First-principles data

YAl3N4 (space group Cm), Be on Y's site, an ordered alloy / r2SCAN meta-GGA / d$_{min}$(Be–N), q = +1 1.75 Å / off-centre displacement of the Be atom at charge +1 0.36 Å